Calculated properties

La2C2N4ClF [Pm]
functional: PET-MAD-S 1.6 (machine-learned potential)
energy of formation: -1.68 eV/atom

trigonal Sn4Cd3HgS8 [P-3m1, #164]
functional: PBEsol
energy of formation: -0.21 eV/atom

monoclinic Be2Sn2PAs3 [C2, #5]
functional: MACE-MPA-0 (machine-learned potential)
energy of formation: -0.20 eV/atom

Tl4CdHgSe4 [P2/m]
functional: N12
energy of formation: -0.23 eV/atom

trigonal ScAl2B3N6 [P31m, #157]
functional: PBEsol
energy of formation: -0.98 eV/atom

cubic Ti6Al2C [Fm-3m, #225]
functional: mBEEF
energy of formation: -0.44 eV/atom

orthorhombic Sr5CaAs4P2 [Amm2, #38]
functional: LDA
remark: doubtful: it includes the strain energy of another functional's geometry
energy of formation: -1.17 eV/atom

rhombohedral Rh4As4Te3Se [R3, #146]
functional: HSE06
energy of formation: -0.73 eV/atom

orthorhombic RuFeSi [Cmcm, #63]
functional: WC
remark: doubtful: it includes the strain energy of another functional's geometry
energy of formation: -0.39 eV/atom

cubic Ba4CaTa3O12 [Im-3m, #229]
functional: TM
remark: doubtful: it includes the strain energy of another functional's geometry
energy of formation: -3.10 eV/atom

WMoS2Se2 [C2/m]
functional: r2SCAN+D3(BJ)
energy of formation: -0.84 eV/atom

monoclinic FrRbCu2Te2 [Cm, #8]
functional: PET-MAD-S 1.6 (machine-learned potential)
energy of formation: -0.70 eV/atom